Calculated properties

| crystal | system | theory | remark | result |
|---|---|---|---|---|
| V_O filled by one H in amorphous In-Hf-O, In:Hf = 5:1 | E_F = E_C, with ½O2 and ½H2 as reference states | HSE06 (relaxed in HSE06) | a learned potential made the glass; not checked against measurements; some of its traps are shallow in r2SCAN, and may ionise in a larger cell | standard deviation over sites of the formation energy (charge -1) 0.71 eV |
| H interstitial in amorphous In-Mg-O (In:Mg = 5:1) | E_F at the CBM, referenced to ½H2 | HSE06 (relaxed in HSE06) | a learned potential made the glass; not checked against measurements | standard deviation over sites of the formation energy (charge +1) 0.21 eV; standard deviation over sites of the formation energy (charge -1, counting only the hydride at -1) 0.31 eV |